Computed values

- a-InGaO (In:Ga = 3:1), O atom (bonded to 4 In; 3.24 Å from the defect) at an O vacancy holding one H (charge -1; as H on metal; the missing O was bonded to 4 In; nearest metals In at 2.0 Å, In at 2.3 Å, In at 2.3 Å, In at 2.3 Å and In at 3.6 Å): DFT-r2SCAN (remark: such values missed their lab check; a learned potential made the glass; it may ionize in a larger cell; metals trap two of the electrons, and in HSE06 such forms are almost never as stable as charge +1) ¹⁷O quadrupolar coupling constant C_Q -2.24 MHz, electric field gradient asymmetry parameter 0.81
- Al(111) with adsorbed NF₃ and no other surface species or termination layer, molecular adsorption, coverage 0.91 nm⁻²: r²SCAN+rVV10 (remark: at best metastable, as a reacted form is lower in r2SCAN+rVV10) distortion energy of the surface on adsorption 0.00 eV, adsorbate distortion energy 0.00 eV, adsorbate-surface interaction energy E_int at the adsorbed geometry -0.15 eV, non-local van der Waals contribution to the adsorption energy -0.11 eV, ΔZPE of adsorption 0.00 eV, ω_max of the adsorbate (harmonic) 1035 cm⁻¹